Crystal; System; Theory; Remark; Calculated mean energy of the majority-spin Se p level in the gap relative to the VBM [eV]; Calculated E_min − E_VBM of the majority-spin Se p in-gap band [eV]; Calculated top of the majority-spin Se p level in the gap above the valence band edge [eV]; Electron occupancy of the spin-up (majority) Se p level in the gap [%]; Majority-spin Se p gap-level weight on Se [%]
AlN (P63mc) at a doping level of 3.0×10²¹ cm⁻³ (6.25% substitution of N by Se); neutral dopants in a periodic supercell, undoped r2SCAN lattice parameters, without SOC; HSE06 on r²SCAN geometries; "not checked against measurements; the structure may be peculiar to so small a cell"; 0.37; 0.30; 0.57; 100; 39